Task: estimate the DFT (PBEsol) result for ordered Mg0.5Zn0.5S (#8).
Answer: highest phonon frequency at q = 0 for the cell used in the calculation 360.2 cm⁻¹ and enthalpy of mixing ΔH_mix from the P63mc end members ZnS and MgS 9.725 meV/atom

Task: estimate the DFT (PBE) result for ordered In0.5Al0.25Ga0.25P0.75As0.25 (#25).
Answer: highest phonon frequency at q = 0 for the cell used in the calculation 378.0 cm⁻¹ and enthalpy of mixing ΔH_mix from the Pmm2 end members In2Al2P3As and In2Ga2P3As 4.612 meV/atom

Task: estimate the DFT (PBEsol) result for KBiO3 (#167).
Answer: highest phonon frequency at q = 0 for the cell used in the calculation 619.3 cm⁻¹

Task: estimate the PBE+D3(BJ) result for ordered InSb0.5As0.5 (#115).
Answer: highest phonon frequency at q = 0 for the cell used in the calculation 199.5 cm⁻¹ and enthalpy of mixing ΔH_mix from the F-43m end members InSb and InAs 20.62 meV/atom

Q: What does DFT (PBE) give for GeTiO3 (R-3)?
A: The highest phonon frequency at q = 0 for the cell used in the calculation is 665.0 cm⁻¹.

Q: What does r2SCAN meta-GGA give for Al2AsP (P-4m2)?
A: The highest phonon frequency at q = 0 for the cell used in the calculation is 417.1 cm⁻¹ and the enthalpy of mixing ΔH_mix from the F-43m end members AlP and AlAs is 6.725 meV/atom.

Task: estimate the SevenNet-0 (machine-learned potential) result for BaSrHf2O6 (P4/mmm).
Answer: highest phonon frequency at q = 0 for the cell used in the calculation 785.5 cm⁻¹

Task: estimate the PET-MAD-S 1.6 (machine-learned potential) result for RbBa3 (#194).
Answer: highest phonon frequency at q = 0 for the cell used in the calculation 68.77 cm⁻¹

Task: estimate the DFT (PBE) result for Ga2Al2N2AsP (#3).
Answer: highest phonon frequency at q = 0 for the cell used in the calculation 524.5 cm⁻¹ and enthalpy of mixing ΔH_mix from the P2221 end members GaAlNAs and GaAlNP 5.100 meV/atom

Task: estimate the SevenNet-0 (machine-learned potential) result for ordered LaIn0.5Ga0.5O3 (#148).
Answer: highest phonon frequency at q = 0 for the cell used in the calculation 625.2 cm⁻¹

Q: What does MACE-MPA-0 (machine-learned potential) give for MgCd2Zn3O6 (Pmmm)?
A: The highest phonon frequency at q = 0 for the cell used in the calculation is 520.4 cm⁻¹.

Q: What does MACE-MPA-0 (machine-learned potential) give for SnZn3O4 (Cm)?
A: The highest phonon frequency at q = 0 for the cell used in the calculation is 547.8 cm⁻¹.

Q: What does MACE-MPA-0 (machine-learned potential) give for ordered K0.25Rb0.75CdCl3 (#229)?
A: The highest phonon frequency at q = 0 for the cell used in the calculation is 267.7 cm⁻¹.

Task: estimate the AM05 result for SbAs3 (R3m).
Answer: highest phonon frequency at q = 0 for the cell used in the calculation 228.3 cm⁻¹

Q: What does DFT-LDA give for Cu2AlBSe4 (#82)?
A: The highest phonon frequency at q = 0 for the cell used in the calculation is 558.2 cm⁻¹, the enthalpy of mixing ΔH_mix from the I-42d end members CuBSe2 and CuAlSe2 is 13.94 meV/atom and the directionally averaged hole effective mass (harmonic mean) is 0.372 m0.

Q: What does r2SCAN meta-GGA give for SnPb3S4 (Pm-3m)?
A: The highest phonon frequency at q = 0 for the cell used in the calculation is 112.8 cm⁻¹.

Q: What does PBE+D3(BJ) give for AlGaPAs (R3m)?
A: The highest phonon frequency at q = 0 for the cell used in the calculation is 452.7 cm⁻¹.

Q: What does PET-OMat-S (machine-learned potential) give for Ni6CuAu5 (#25)?
A: The highest phonon frequency at q = 0 for the cell used in the calculation is 270.9 cm⁻¹.

Task: estimate the DFT (PBEsol) result for BaSrZnWO6 (F-43m).
Answer: highest phonon frequency at q = 0 for the cell used in the calculation 834.3 cm⁻¹

Q: What does DFT (PBE) give for HfO2 (P42/nmc)?
A: The highest phonon frequency at q = 0 for the cell used in the calculation is 703.9 cm⁻¹.

Q: What does SevenNet-0 (machine-learned potential) give for SrCaZrRuO6 (#82)?
A: The highest phonon frequency at q = 0 for the cell used in the calculation is 748.2 cm⁻¹.

Q: What does PET-MAD-S 1.6 (machine-learned potential) give for SrSiN2 (#64)?
A: The highest phonon frequency at q = 0 for the cell used in the calculation is 1078 cm⁻¹.

Task: estimate the DFT (PBEsol) result for SnGe3O8 (C222).
Answer: highest phonon frequency at q = 0 for the cell used in the calculation 806.8 cm⁻¹ and enthalpy of mixing ΔH_mix from the I41/amd end members SnO2 and GeO2 34.34 meV/atom

Q: What does DFT (PBE) give for BaPbTi2O6 (#107) (remark: doubtful: it relaxed to a cell whose proportions differ from the given one's by over 8%)?
A: The highest phonon frequency at q = 0 for the cell used in the calculation is 786.2 cm⁻¹.

Q: What does DFT (PBE) give for In2SbP (P-4m2)?
A: The highest phonon frequency at q = 0 for the cell used in the calculation is 268.8 cm⁻¹ and the enthalpy of mixing ΔH_mix from the F-43m end members InSb and InP is 51.02 meV/atom.

Q: What does PET-MAD-S 1.6+D3(BJ) (machine-learned potential) give for Al3As2P (#119)?
A: The highest phonon frequency at q = 0 for the cell used in the calculation is 435.4 cm⁻¹.

Task: estimate the PET-OMAD-S (machine-learned potential) result for ordered Sn1.5Ge1.5N4 (#6).
Answer: highest phonon frequency at q = 0 for the cell used in the calculation 845.4 cm⁻¹

Q: What does DFT (PBE) give for ordered Ba0.5Sr0.5FI (#74)?
A: The highest phonon frequency at q = 0 for the cell used in the calculation is 280.6 cm⁻¹.

Task: estimate the PET-OMat-S (machine-learned potential) result for Nowotny–Juza LiZnAs.
Answer: highest phonon frequency at q = 0 for the cell used in the calculation 362.9 cm⁻¹

Task: estimate the DFT (PBEsol) result for HfSnO4 (#65).
Answer: highest phonon frequency at q = 0 for the cell used in the calculation 761.5 cm⁻¹

Task: estimate the DFT-LDA result for YSc2AlN4 (#119).
Answer: highest phonon frequency at q = 0 for the cell used in the calculation 637.3 cm⁻¹

Task: estimate the AM05 result for SiGe3 (P-4m2).
Answer: highest phonon frequency at q = 0 for the cell used in the calculation 394.0 cm⁻¹ and alloy formation energy referenced to the Fd-3m phases of germanium and silicon 13.24 meV/atom